DFT results

niobium(IV) iodide (space group No. 9)
functional: r2SCAN
enthalpy of formation: -0.54 eV per atom
experiment: NbI4 (Cmc21): formation enthalpy = -260 kJ/mol

CdCrF5 (space group No. 71)
functional: r2SCAN+U+rVV10
enthalpy of formation: -2.76 eV per atom

Y5Pd2Pb (space group No. 140)
functional: PBE
enthalpy of formation: -0.65 eV per atom

KV3O5 (space group No. 1)
functional: r2SCAN+U
enthalpy of formation: -2.40 eV per atom

UAlSi (space group No. 191)
functional: PBE
enthalpy of formation: -0.11 eV per atom

Sc6Co16Si7 (space group No. 225)
functional: r2SCAN
enthalpy of formation: -0.54 eV per atom

TlCuF3 (space group No. 123)
functional: r2SCAN
enthalpy of formation: -1.87 eV per atom

Ti3V3Si2B (space group No. 189)
functional: r2SCAN
enthalpy of formation: -0.66 eV per atom

Zn2B2O5 (space group No. 2)
functional: r2SCAN
enthalpy of formation: -2.16 eV per atom

BaMg2Si2 (space group No. 139)
functional: r2SCAN
enthalpy of formation: -0.40 eV per atom

RaNd2FeO5 (space group I4/mcm)
functional: r2SCAN
enthalpy of formation: -2.91 eV per atom

SrCd2P2 (space group No. 164)
functional: HSEsol
enthalpy of formation: -0.70 eV per atom

Fe2ScVO6 (space group No. 146)
functional: r2SCAN+U
enthalpy of formation: -2.40 eV per atom

Re2SiP2 (space group No. 116), no spin
functional: r2SCAN
enthalpy of formation: -0.29 eV per atom

B1 cadmium(II) selenide
functional: PBEsol
enthalpy of formation: -0.48 eV per atom
experiment: CdSe (α (hexagonal), P63mc): formation enthalpy = -136 kJ/mol (298 K)

cubic perovskite CsCaF3 (space group Pm-3m)
functional: r2SCAN0
enthalpy of formation: -3.80 eV per atom

potassium tetraperoxotantalate(V) (space group No. 121)
functional: r2SCAN
enthalpy of formation: -1.57 eV per atom

ordered Cs0.5Rb0.5PbF3 (space group No. 26)
functional: r2SCAN+rVV10
enthalpy of formation: -2.72 eV per atom

YNi4B (space group P6/mmm)
functional: r2SCAN
enthalpy of formation: -0.46 eV per atom

K2BaSnS4 (space group No. 121)
functional: r2SCAN+rVV10
enthalpy of formation: -1.36 eV per atom

rock-salt holmium monotelluride (space group No. 225)
functional: r2SCAN
enthalpy of formation: -1.46 eV per atom

bismuth manganese trioxide (space group No. 9)
functional: r2SCAN+U+rVV10
enthalpy of formation: -1.70 eV per atom

Cs2ZrTe3 (space group No. 63)
functional: PBE
enthalpy of formation: -0.99 eV per atom

phase II nitrate of potash
functional: PBE
enthalpy of formation: -1.00 eV per atom
experiment: formation enthalpy = -494.5 kJ/mol (niter, 298 K)

strontium dihydroxide (space group No. 8)
functional: r2SCAN+rVV10
enthalpy of formation: -1.97 eV per atom
experiment: Sr(OH)2 (Pnma): formation enthalpy = -228.7 kcal/mol (298 K)

SrMnO(BO3) (space group Pnma)
functional: r2SCAN+U+rVV10
enthalpy of formation: -2.73 eV per atom

V5Se4 (space group I4/m), no spin
functional: r2SCAN
enthalpy of formation: -0.73 eV per atom

Heusler LuPt2In
functional: PBE
enthalpy of formation: -0.90 eV per atom

Sm(OH)S·2H2O (space group Cm)
functional: vdW-DF-cx
enthalpy of formation: -1.39 eV per atom

HfMoI7 (space group C2/m)
functional: r2SCAN+rVV10
enthalpy of formation: -0.73 eV per atom

potassium beryllium phosphate (space group No. 33)
functional: r2SCAN
enthalpy of formation: -2.70 eV per atom

LiScRhBi (space group No. 216)
functional: r2SCAN
enthalpy of formation: -0.71 eV per atom